| Compound | Space group | Case | Functional | Result |
|---|---|---|---|---|
| PbGeSi4N8 | No. 82 | [100], [001] shear strain component = +1.5% | HSE06 | electron effective mass 0.43 m_e |
| In2ScBN4 | No. 160 | - | rev-vdW-DF2 | hole mass (harmonic mean over directions) 0.558 m_e |